Simulation summary

Crystal & Space group & Case & Method & Result & measured \\
\hline
PrAsTe & Pnma & - & r2SCAN+rVV10 & mass per unit volume 6.89 g/cm3; formation energy with respect to competing phases -75 meV/atom & - \\
SbAsS3 & Pnma, no. 62 & - & r2SCAN+D4 & mass per unit volume 4.08 g/cm3; formation energy with respect to competing phases 37 meV/atom & SbAsS3 (getchellite, P21/c): density = 3.92 g/cm³ \\
Sc4Al2N & I4/mmm, no. 139 & - & r2SCAN+rVV10 & mass per unit volume 3.01 g/cm3; formation energy with respect to competing phases 210 meV/atom; atomisation energy per atom 4.97 eV atom⁻¹; Fermi-level density of states 0.67 per eV per atom & - \\
Sr2ScIrO6 & C2/m, no. 12 & - & r2SCAN meta-GGA & mass per unit volume 6.64 g/cm3; formation energy with respect to competing phases -54 meV/atom; atomisation energy per atom 5.81 eV atom⁻¹; Fermi-level density of states 0.29 per eV per atom & - \\
ZrMoAl & Cmcm, no. 63 & - & r2SCAN meta-GGA & mass per unit volume 6.60 g/cm3; formation energy with respect to competing phases 24 meV/atom; atomisation energy per atom 5.34 eV atom⁻¹; Fermi-level density of states 0.62 per eV per atom & - \\
naquite (FeSi) & - & spin polarization neglected & r2SCAN meta-GGA & mass per unit volume 6.54 g/cm3; atomisation energy per atom 4.94 eV atom⁻¹ & FeSi (fersilicite, P213): density = 5.95 g/cm³ \\
full-Heusler Co2ZrSi & - & - & r2SCAN meta-GGA & mass per unit volume 7.44 g/cm3; formation energy with respect to competing phases 93 meV/atom; atomisation energy per atom 5.49 eV atom⁻¹; Fermi-level density of states 0.18 per eV per atom & - \\
HfZr4N6 & C2/m, no. 12 & - & r2SCAN meta-GGA & mass per unit volume 7.40 g/cm3; formation energy with respect to competing phases 28 meV/atom; atomisation energy per atom 7.11 eV atom⁻¹; Fermi-level density of states 0.24 per eV per atom & - \\
Ti2Ge3 & Cmce & - & r2SCAN meta-GGA & mass per unit volume 6.21 g/cm3; formation energy with respect to competing phases 124 meV/atom; atomisation energy per atom 4.60 eV atom⁻¹; Fermi-level density of states 0.43 per eV per atom & - \\
BaZr(BO3)2 & R-3c & - & r2SCAN meta-GGA & mass per unit volume 4.37 g/cm3; formation energy with respect to competing phases -29 meV/atom; atomisation energy per atom 6.87 eV atom⁻¹ & - \\
MnGa7Si8O28 & P1, no. 1 & - & r2SCAN meta-GGA & mass per unit volume 4.19 g/cm3; formation energy with respect to competing phases 41 meV/atom; atomisation energy per atom 5.74 eV atom⁻¹ & - \\
Zr3Te2 & I4/mmm, no. 139 & - & r2SCAN+rVV10 & mass per unit volume 6.86 g/cm3; atomisation energy per atom 5.44 eV atom⁻¹; Fermi-level density of states 0.369 per eV per atom & - \\
CdIn2Se2S2 & F-43m, no. 216 & - & r2SCAN meta-GGA & mass per unit volume 5.36 g/cm3; formation energy with respect to competing phases 23 meV/atom; atomisation energy per atom 3.15 eV atom⁻¹ & - \\
YBrF2 & R-3m, no. 166 & - & r2SCAN meta-GGA & mass per unit volume 4.74 g/cm3; formation energy with respect to competing phases 9 meV/atom; atomisation energy per atom 5.50 eV atom⁻¹ & - \\
Ga16AsN15 & Im-3m & - & r2SCANh & mass per unit volume 7.38 g/cm3; formation energy with respect to competing phases 614 meV/atom & - \\
Ba2C & C2/m, no. 12 & - & r2SCAN meta-GGA & mass per unit volume 3.99 g/cm3; atomisation energy per atom 3.42 eV atom⁻¹; Fermi-level density of states 0.507 per eV per atom & - \\
MgNbN2 & I4_1/amd, no. 141 & - & r2SCAN meta-GGA & mass per unit volume 5.89 g/cm3; formation energy with respect to competing phases 63 meV/atom; atomisation energy per atom 5.68 eV atom⁻¹; Fermi-level density of states 0.22 per eV per atom & - \\
TlNdTe4 & P4/nbm, no. 125 & - & HSE06+D3 & mass per unit volume 7.42 g/cm3; formation energy with respect to competing phases 26 meV/atom & - \\
Gd15Cu16SbO48 & Cm & - & HSE06 hybrid DFT & mass per unit volume 8.03 g/cm3; formation energy with respect to competing phases 122 meV/atom & - \\
BaLa2MnO5 & P4/mbm & - & r2SCAN meta-GGA & mass per unit volume 6.62 g/cm3; atomisation energy per atom 6.17 eV atom⁻¹ & - \\
Lu15BiV16O64 & I-4m2, no. 119 & - & r2SCAN meta-GGA & mass per unit volume 6.29 g/cm3; formation energy with respect to competing phases 2 meV/atom; atomisation energy per atom 6.55 eV atom⁻¹ & - \\
Mg32Si15Sb & Im-3m, no. 229 & - & r2SCANh & mass per unit volume 2.14 g/cm3; formation energy with respect to competing phases 9 meV/atom & - \\
Gd5Ru2O12 & C2/m, no. 12 & - & r2SCAN meta-GGA & mass per unit volume 7.59 g/cm3; formation energy with respect to competing phases -30 meV/atom; atomisation energy per atom 6.43 eV atom⁻¹ & - \\
Sc4GeS3 & I4/mmm & - & r2SCAN+rVV10 & mass per unit volume 3.94 g/cm3; formation energy with respect to competing phases -6 meV/atom; atomisation energy per atom 5.65 eV atom⁻¹; Fermi-level density of states 0.36 per eV per atom & - \\
CdAl4P4Se & Cm, no. 8 & - & r2SCAN+rVV10 & mass per unit volume 3.24 g/cm3; formation energy with respect to competing phases 25 meV/atom; atomisation energy per atom 4.02 eV atom⁻¹ & - \\
Gd2Te5 & Cmcm & - & vdW-DF-cx & mass per unit volume 7.77 g/cm3; formation energy with respect to competing phases -4 meV/atom; Fermi-level density of states 0.22 per eV per atom & - \\
Ga2Si2O7 & C2/c & - & r2SCAN meta-GGA & mass per unit volume 4.21 g/cm3; formation energy with respect to competing phases 27 meV/atom; atomisation energy per atom 5.74 eV atom⁻¹ & - \\
YWN2 & C2/m, no. 12 & - & r2SCAN meta-GGA & mass per unit volume 10.59 g/cm3; atomisation energy per atom 6.46 eV atom⁻¹; Fermi-level density of states 0.15 per eV per atom & - \\
Hg3TeSe2 & Cc, no. 9 & - & r2SCAN meta-GGA & mass per unit volume 7.81 g/cm3; formation energy with respect to competing phases 9 meV/atom; atomisation energy per atom 1.68 eV atom⁻¹; Fermi-level density of states 0.01 per eV per atom & - \\
Al42C18ON18 & P31m, no. 157 & spin polarization neglected & r2SCAN meta-GGA & mass per unit volume 3.09 g/cm3; atomisation energy per atom 5.54 eV atom⁻¹; Fermi-level density of states 0.112 per eV per atom & - \\
ThMo2Ge2C & P4/mmm & - & r2SCAN meta-GGA & mass per unit volume 9.69 g/cm3; formation energy with respect to competing phases -35 meV/atom; atomisation energy per atom 5.88 eV atom⁻¹; Fermi-level density of states 0.44 per eV per atom & - \\
HfSnO3 & R-3, no. 148 & - & r2SCAN+rVV10 & mass per unit volume 6.74 g/cm3; formation energy with respect to competing phases 149 meV/atom; atomisation energy per atom 6.50 eV atom⁻¹ & - \\